First-principles data

| crystal | system | method | remark | ⁶⁷Zn quadrupolar coupling constant C_Q [MHz] |
|---|---|---|---|---|
| amorphous phase of InGaZnO4 (3 K/ps quench) | Zn atom (bonded to 4 O; 3.57 Å from the defect) at an O vacancy (charge 0; the missing O was bonded to 2 In and 1 Zn; nearest metals Zn at 1.6 Å, In at 1.9 Å, In at 1.9 Å, Ga at 3.3 Å and Zn at 3.6 Å) | HSE06 on r2SCAN geometries | such values missed their lab check; a learned potential made the glass | -24.5 |